- amorphous InGaZnO4 (a-InGaZnO4), O atom (bonded to 2 In, 1 Ga and 1 Zn; 3.26 Å from the defect) (the higher in coupling of 2 such) at an O vacancy holding two H (charge +2; as one H on metal and a hydroxyl; the missing O was bonded to 1 Ga and 3 Zn; nearest metals Zn at 1.8 Å, Zn at 1.9 Å, Zn at 2.7 Å, Ga at 3.1 Å and In at 3.4 Å): r2SCAN (remark: such values missed their lab check; a learned potential made the glass) quadrupole coupling C_Q of ¹⁷O 2.78 MHz, field-gradient asymmetry η 0.39